First-principles data

r²SCAN gives HoPdCu4 [Cmmm] (remark: 4f levels left out) a calculated band-gap energy of 0.00 eV.
VASP (PBE) predicts that a layer of Ga₁₈In₁₈N₃₆ 10 nm thick containing barium impurities has a trap level above the valence band edge of 0.7397 eV, a log₁₀ τ_SRH of -3.80 s and a base-10 logarithm of the internal quantum efficiency at 10 A·cm⁻² of 1.90 %.
r²SCAN gives SmAlO₃ [Imma] a ρ_calc of 7.20 g cm⁻³ and an energy above the lowest-energy combination of other phases of -37 meV per atom. When SmAlO3 (tetragonal) is measured, the density is 7.153 g/cm³ (X-ray density, X-ray powder diffraction).
VASP (PBE) predicts that homoepitaxial growth of Rh on Rh(100) at 750 K with a flux of 25 ML s⁻¹ has a terrace migration barrier of 0.800 eV, a total barrier for downward step crossing of 1.03 eV, a log10 of the number of islands per cm² of 12.47, a fraction of the seed layer still exposed at 1 ML of 24.0 % and a fraction of atoms exchanged into the seed layer of 0.0 %.
VASP (PBEsol) gives GaP with Be impurities at 10^18 cm⁻³, grown at 600 °C under conditions corresponding to 0.7 on a scale from anion-poor (0) to anion-rich (1) a log10 p (cm^-3) of 17.91, a log₁₀ solid solubility (cm⁻³) of 19.29 and a supersaturation (μ − μ_sat) of -0.453 eV.
r²SCAN gives ordered Ba₀.₇₅Sr₀.₂₅Al₂ [P4/mmm] a ρ_calc of 3.40 g cm⁻³, a cohesion energy of 3.29 eV per atom and a density of states at the Fermi level of 0.35 per eV per atom.
golden rule with model ε(q) on k·p from HSE with spin-orbit coupling, exact exchange interpolated by composition gives Ga₃InAs₄ strained by +1.2% a log10 of the direct electron-electron-hole Auger recombination coefficient of -30.56 cm⁶/s.
r²SCAN gives BaMgH₄ [Cmcm] a ρ_calc of 3.40 g cm⁻³, an energy above the lowest-energy combination of other phases of 5 meV per atom and a cohesion energy of 2.69 eV per atom.